Simulation summary

C₁₀H₉NO₂ in P2₁, at 4 GPa by r2SCAN+D3(BJ) => lowest optical phonon frequency at Γ (imaginary shown as negative) 51.06 cm⁻¹